## LaCoH4 (Cmcm)
r2SCAN results
average atomic basin volume of lanthanum from Bader analysis: 19.6 Å³
average atomic basin volume of cobalt from Bader analysis: 12.1 Å³
average atomic basin volume of hydrogen from Bader analysis: 6.4 Å³

## Ta6MoCr (I4/mmm)
r2SCAN results
logarithmic volume derivative of the magnetic moment: 7.08
K: 193 GPa

## La2Pt3AuZn4 (P-4m2)
r2SCAN results
bare plasma frequency ω_pl: 4.58 eV
v_F,rms: 5.59 ×10⁵ m/s
interconnect figure of merit ρλ: 13.7 ×10⁻¹⁶ Ω m²
min. plasma freq.: 3.52 eV
largest principal value of ω_p: 5.02 eV
ρ × λ (best axis): 11.0 ×10⁻¹⁶ Ω m²

## MnTi2(PO4)3 (R-3c)
r2SCAN+U results
mean atomic volume: 12 Å^3/atom

## Ca3Bi5 (I-4m2)
r2SCAN+rVV10 results
ε_2^inter(3 eV): 9.5
ε_2^inter(5 eV): 5.4

## lithium orthotantalate (I4/mmm)
r2SCAN results
G-modulus: 107 GPa
elastic modulus: 247 GPa
Poisson's ratio: 0.16
mass density: 6.20 g/cm³
K: 95.4 GPa
universal anisotropic index: 1.4

## Zn2WO4 (C2/c)
r2SCAN+U results
n-type DOS effective mass: 1.8 mₑ
effective DOS N_c (T = 300 K): 5.8e+19 per cm³
energy separation between the two lowest conduction bands: 0.10 eV
effective mass (holes): 0.59 mₑ
hole DOS mass m_dh: 0.99 mₑ
N_v at room temperature: 2.5e+19 per cm³

## Ca3MnN3 (Cmcm)
HSE06 results
calculated lowest direct bandgap: 1.76 eV

## Ti2Zn3Al3 (Pmmm)
r2SCAN results
remark: metallic, and in good metals electrons carry most of the heat
B/G: 1.34
speed of sound (longitudinal): 6.67 km/s
transverse elastic wave velocity v_t: 4.08 km/s
average sound velocity: 4.50 km/s
Debye temperature T_D: 545 K
minimum lattice thermal conductivity κ_min: 1.4 W/mK

## NaLiUBr6 (P-31c)
r2SCAN+U results
number of 6d electrons per uranium atom in filled states: 2.2
number of 5f electrons per uranium atom in filled states: 2.8
occupied U 5f band centre relative to the VBM: -0.65 eV
number of 4p electrons per bromine atom in filled states: 5.4
occupied Br 4p band centre relative to the VBM: -1.81 eV

## SmAuSn (P63mc)
r2SCAN results
bare plasma frequency ω_pl: 1.47 eV
v_F,rms: 3.59 ×10⁵ m/s
interconnect figure of merit ρλ: 125 ×10⁻¹⁶ Ω m²
min. plasma freq.: 0.97 eV
largest principal value of ω_p: 1.67 eV
ρ × λ (best axis): 111 ×10⁻¹⁶ Ω m²

## RbLi3Pa4O12 (Im-3)
r2SCAN results
Li–O nearest-neighbor distance: 2.17 Å
Pa–O nearest-neighbor distance: 2.19 Å
Rb–O nearest-neighbor distance: 2.94 Å

## NaLi2AsS4 (Pmn21)
r2SCAN + spin-orbit coupling results
spin-orbit-induced spin splitting in the valence band: 0.00 meV
SOC-induced conduction-band spin splitting: 0.00 meV

## CeCoO3 (Cmcm)
r2SCAN+U results
Co–O nearest-neighbor distance: 2.00 Å
Ce–O nearest-neighbor distance: 2.28 Å

## Sr3Mn2N4 (Pnna)
r2SCAN results
net magnetic moment μ: 0.0 μ_B/atom

## MgPtZn (Imma)
r2SCAN results
optical absorption per unit volume of a small spherical particle in water between 400 and 700 nm: 25 μm²/μm³
optical absorption per unit volume of a small spherical particle in water between 700 and 1350 nm: 4.8 μm²/μm³